- Ag₂BeSiS₄ (space group #82): HSE optical birefringence at a wavelength of 248 nm based on the HSE06 electronic structure 0.207, n(248 nm, HSE06) 3.15